First-principles data

* SnGeSb4Te8 (Cm): rVV10 average interlayer spacing 14.06 Å
* thorium dodecaboride (Fm-3m): r²SCAN length of lattice vector a 7.598 Å, crystal density 5.477 g cm⁻³, average nearest-neighbour interatomic distance 1.831 Å, minimum interatomic distance 1.748 Å; vs measured: a = 7.612 Å (fcc)
* β-germanium nitride: SevenNet-l3i5 (machine-learned potential) volume 12.7 Å³/atom
* stage-2 LiC12: PBE+D4 (remark: doubtful: it includes the strain energy of another functional's geometry) ΔHf -0.05 eV atom⁻¹
* Co3Fe (Pm-3m): GGA-PBE magnetization M 1.87 μB per atom
* ordered Sc0.6Ga0.4N (C2/m): r²SCAN computed energy band gap 1.22 eV
* 3R-calcium disilicide (R-3m), gallium atom occupying a silicon lattice site, 1-in-32 doping, with -1.2% equibiaxial strain parallel to (0001): DFT-LDA (remark: doubtful: it includes the strain energy of another functional's geometry) substitution energy E_sub 0.20 eV
* half-Heusler TaFeSb (F-43m), neutral iron monovacancy, 24-site supercell, all Δμ = 0 relative to the elemental phases: r²SCAN E_form 3.02 eV